First-principles data

| Formula | Space group | System | Method | Remark | Result | measured |
|---|---|---|---|---|---|---|
| froodite (Bi2Pd) | - | (010) surface plane, 6.5 Å thick layer | PBE | - | theoretical band gap 0.00 eV | bulk Bi2Pd (α, C2/m): band gap = 0 eV (a metal, no gap) |
| MoSi2 | Fmmm | Nb substituting for Mo, under +0.75% of biaxial strain in the (110) plane, 1 in 9 | SevenNet-0 (machine-learned potential) | - | substitution energy 0.38 eV | - |
| hexagonal Mg7Al | No. 187 | neutral missing Mg atom (site 3 of 3), simulation box of 48 atoms | revPBE | - | density of states within about 0.4 eV of the Fermi level 0.414 states/eV per atom | - |
| tetragonal ZrO2 (100) | - | 10.8 Å thick layer | PBEsol | - | electron affinity 2.36 eV | ZrO2 (phase not stated): electron affinity = 2.07 eV |
| zinc-blende CdTe | F-43m | - | LDA | - | longitudinal speed of sound in a polycrystal 3.318 km/s; transverse speed of sound in a polycrystal 1.580 km/s; elastic Debye temperature 164.8 K | longitudinal speed of sound = 3.08 km/s, transverse speed of sound = 1.7 km/s (zincblende, 300 K), Debye temperature = 163 K (sphalerite, 0 K) |
| YNbO4 | P2/c | N substituting for O (4-fold site), 6.25% N | r²SCAN | - | net spin moment of the cell 1 μB; largest spin moment on one atom 0.514 μB | - |
| orthorhombic SnGe2 | No. 44 | - | PBE+D3 | - | formation energy 0.05 eV per atom | - |
| rhombohedral ordered Hf0.2Ti0.8N | No. 166 | S-on-N substitution (site 3 of 3), dopant: S, 5% | r²SCAN | - | density of states within about 0.4 eV of the Fermi level 0.387 states/eV per atom | - |
| tetragonal Nb2TaCN2 | No. 107 | S-on-N substitution (next to 2 Nb and 4 Ta), 1 in every 10 substituted | PBEsol | - | substitution energy 1.92 eV | - |
| In3GaTe2Se2 | Cm | sheet, 1 layer | PBE+D3(BJ) | doubtful | electron affinity 4.33 eV | - |
| α-Ti (0001) | No. 194 | 13.8 Å thick layer | PBE | - | density of states within about 0.2 eV of the Fermi level 1.532 states/eV per atom | - |
| rhombohedral ScTaC2 | No. 166 | - | r²SCAN+SOC | - | density of states within about 0.2 eV of the Fermi level 0.125 states/eV per atom | - |
| trigonal ZrSiC2 | No. 156 | P-on-C substitution (site 6 of 6), 1 in every 18 substituted | PBE | doubtful: the moment doesn't fit the electron count, so bands are partly filled on this k-mesh | net spin moment of the cell 0.780 μB; largest spin moment on one atom 0.177 μB | - |
| BP | - | neutral B on the P site in a sheet, simulation box of 32 atoms | optB86b-vdW | - | electron affinity 5.30 eV | - |
| hexagonal NaCdP | No. 186 | In-on-Cd substitution, 1 in every 8 substituted | PBEsol | - | lattice constant a 4.322 Å; lattice constant c 9.287 Å; mean distance from the doped site to its 3 nearest neighbours 2.600 Å; change in volume per atom -0.278 % | - |
| stishovite (SiO2) | P42/mnm | B substituting for Si, 1 in 8 | PBE | doubtful: it includes the strain energy of another functional's geometry | substitution energy 4.77 eV | - |